Compound & Symmetry & System & Method & net magnetization [μB/atom] \\
\hline
GdTlSe2 & R-3m & (11-20) surface, 8.3 Å film & r²SCAN & 1.75 \\